Within PBEsol on HSE06 geometries, Au on Al's site in wurtzite AlN in P63mc (charge +1, spin 3/2, about C3v symmetry, nucleus: Al with 4 N at 1.87 to 1.91 Å, 3.15 Å from the atom with the most spin, mean of 3 alike) (remark: the isotropic part lacks core polarization) is found to have an isotropic ²⁷Al HFCC of -1.84 MHz and a ²⁷Al anisotropic hyperfine constant b (A∥ = a + 2b) of 0.57 MHz.